Simulation summary

1. 180° domain wall on the (11-20) plane in wurtzite Al0.792Sc0.208N, the armchair inversion boundary, one random arrangement of 240 sites: PBEsol on r2SCAN+rVV10 geometries (remark: not checked against measurements) domain-wall energy 241 mJ/m², mean areal energy barrier for flat-wall motion over one step 200 mJ/m²
2. CH2CHCHN(CH2)CH2 surface species on a NiSi2(111) slab with silicon termination: rev-vdW-DF2 shortest C-Si distance (adsorbate C, surface Si) 1.95 Å, longest intra-adsorbate C-C bond length 1.48 Å, longest C–N bond in the adsorbed species 1.45 Å
3. the gas-phase dissociation HfO(OH)2 → HfO(OH) + OH: CCSD(T)//ωB97X-D3(BJ) (remark: not checked against measurements) bond dissociation energy at 0 K 5.17 eV
4. oxygen vacancy in amorphous In–Ga–Zn–O (In:Ga:Zn = 1:3:2), 168-atom sample no. 2: DD-PBE0 + transition-state theory with r2SCAN prefactors (remark: a learned potential made the glass; not checked against measurements) Ea of defect diffusion in charge state +2, 100–400 °C 2.06 eV, Arrhenius pre-exponential of the diffusivity as log10(D0 in cm²/s), q = +2, T = 100–400 °C -0.6
5. non-crystalline In–Ga–Zn oxide with [In]:[Ga]:[Zn] = 5:1:3, In atom (bonded to 5 O; 2.44 Å from the defect) at interstitial H (charge -1; as a hydroxyl; nearest metals In at 2.4 Å, In at 2.6 Å, In at 2.6 Å, Ga at 2.7 Å and In at 3.0 Å): r2SCAN meta-GGA (remark: such values missed their lab check, which had only other elements; a learned potential made the glass; the structure isn't a minimum in HSE06; it may ionize in a larger cell; metals trap two of the electrons, and in HSE06 such forms are almost never as stable as charge +1) quadrupole coupling constant C_Q of ¹¹⁵In -86 MHz, asymmetry parameter η of the electric field gradient tensor 0.21
6. the reaction SiH4* → SiH3* + H* on Ni/Si-terminated NiSi(111) precovered with 2.6 Si per nm², 1.16 nm² cell: rev-vdW-DF2 dTS(Si-H), breaking bond 1.75 Å, imaginary frequency of the transition state (magnitude, rigid slab) 165 cm-1, Q_ads^TS (Bader, net) -0.02 e, ΔE_ZPE‡ for the forward reaction -0.03 eV
7. amorphous-phase InGaZnO4, In atom (with a share of the trapped electrons; neighbours O at 2.04, 2.19 and 2.22 Å; nearest metal Ga at 2.63 Å; 2.53 Å from the defect) at an O vacancy holding one H (charge -1; as H on metal; the missing O was bonded to 1 In and 3 Ga; nearest metals Ga at 2.0 Å, Ga at 2.2 Å, Ga at 2.5 Å, In at 2.5 Å and In at 2.9 Å): HSE06 on r2SCAN geometries (remark: such values missed their lab check, which had only other elements; a learned potential made the glass; metals trap two of the electrons, and in HSE06 such forms are almost never as stable as charge +1) quadrupole coupling constant C_Q of ¹¹⁵In -358 MHz, asymmetry parameter η of the electric field gradient tensor 0.47
8. electron-induced loss of a singly charged bromine cation from gas-phase SnClBr3 leaving neutral SnClBr2 and 2 free electrons: B2GP-PLYP-D3(BJ)//ωB97X-D3(BJ) (remark: not checked against measurements) thermochemical threshold at 0 K 14.62 eV